Simulation summary

* rock-salt CsCl in Fm-3m: r²SCAN+rVV10 mean atoms-in-molecules (AIM) basin volume for Cs 40.0 Å3, mean atoms-in-molecules (AIM) basin volume for Cl 39.6 Å3